Computed values

[r2SCAN+rVV10] amorphous SrTiO3, reaction Ti-O + NH3 → Ti-NH2 + H-O of one molecule with one Ti-O bond, at one 1.92 Å bond picked as typical, with the attacked Ti bonded to 5 O, and the leaving O to 3 Ti and 2 Sr at angles of 84°, 92°, 102° and 114° to the bond, before the molecule comes (remark: a learned potential made the glass): Bader charge of the attacked Ti = 2.20 e, Bader charge of the leaving O = -1.32 e